Within DFT-r2SCAN, Mn2Fe4GeSi (space group R-3m, #166) is found to have a shear modulus G of 78.8 GPa, an E-modulus of 200 GPa, a Poisson ratio (ν) of 0.27, a mass density of 7.73 g/cc, a bulk modulus of 144 GPa and a Ranganathan–Ostoja-Starzewski anisotropy index of 3.5. Within DFT-r2SCAN, CaMnIrP2 (space group I-4m2, #119) is found to have a shear modulus G of 65.7 GPa, an E-modulus of 164 GPa, a Poisson ratio (ν) of 0.25, a mass density of 7.27 g/cc, a bulk modulus of 109 GPa and a Ranganathan–Ostoja-Starzewski anisotropy index of 0.34. orthorhombic perovskite LaTmO3 was studied in DFT-r2SCAN, where its shear modulus G equals 74.0 GPa, its E-modulus equals 192 GPa, its Poisson ratio (ν) equals 0.30, its mass density equals 8.03 g/cc, its bulk modulus equals 155 GPa and its Ranganathan–Ostoja-Starzewski anisotropy index equals 0.04. Sr3AgAl3Ge2 (space group P-62m, #189) was studied in DFT-r2SCAN, where its shear modulus G equals 38.0 GPa, its E-modulus equals 92.2 GPa, its Poisson ratio (ν) equals 0.21, its mass density equals 4.63 g/cc, its bulk modulus equals 52.8 GPa and its Ranganathan–Ostoja-Starzewski anisotropy index equals 0.55.